Simulation summary

rev-vdW-DF2 run on Al(CH₃)₂ on dmap-precovered (2.2 nm⁻²) Al-terminated θ-CuAl₂(001), 1.83 nm² cell, dmap: 1-dimethylamino-2-propoxide (remark: the surface itself rearranges) finished: d_min(Al_ads-Al_surf) = 2.65 Å, Al–C bond distance in the adsorbate = 2.02 Å, C–H bond distance in the adsorbate = 1.10 Å
HSE06 ΔSCF run on coherent epitaxial Si₀.₅Ge₀.₅ film on Si(001), Si atom (bonded to 3 Si at 2.35 to 2.48 Å; 2.1 Å from the defect's centre; 2.4 Å into the Si from the interface) at a Si vacancy (charge 0; 3.4 Å into the Si from the interface) in a stack (remark: atoms' shifts narrowly missed their lab check; one small model of the interface; the frozen core made Si's shifts 12% too large in test molecules; includes this model's interface dipole) finished: Si 2p core-level shift relative to the mean binding energy inside defect-free Si₀.₅Ge₀.₅ = 0.01 eV
ωB97X-D3(BJ) run on the gas-phase insertion Pt(CH3)2(CO)2 + SiHCl → Pt(SiHClCH3)(CH3)(CO)2 finished: Pt Hirshfeld charge (product) = 0.18 e, Si Hirshfeld charge (product) = 0.20 e
RPBE//rev-vdW-DF2 run on SiHCl₃* → SiHCl₂* + Cl* elementary reaction on Si-terminated CoSi₂ ((111) facet) with 3.4 ethylcyclopentadienyl groups per nm² preadsorbed, A = 1.49 nm² (remark: the layer has a lower arrangement that the search missed; the barrier may be too high, as the path starts above the reactants' lowest state; the barrier may be too low, as DFT didn't follow the whole path; the reactant is unbound in this method, so this means little) finished: Ea from the adsorbed reactant = 1.91 eV